Calculations on CdHgBeTe3 [Imm2, no. 44] with r2SCAN50 yield a calculated smallest direct gap of 3.543 eV.
With DFT (PBEsol), we obtain for LaAuSi2 [R-3m] an elastic Debye temperature of 284.6 K.
With DFT (r2SCAN), we obtain for In3Ga3Sb2P4 [Cm] (+1.6% biaxial strain in the (001) plane, other dimensions held) a mean distance to the nearest neighbour of 2.498 Å, a shortest distance from Sb to its first shell of neighbours of 2.627 Å and a longest distance from Sb to its first shell of neighbours of 2.852 Å.
Calculations on Lu2SbTe [P4/mmm, no. 123] with DFT (r2SCAN) yield a density of states within about 0.2 eV of the Fermi level of 0.349 states/eV per atom, a mean Fermi velocity of 7.682 10⁵ m/s, a shear modulus (Hill average) of 40.14 GPa, a Young's modulus (Hill average) of 100.8 GPa, an elastic constant C11 of 117.0 GPa and an elastic constant C12 of 70.11 GPa.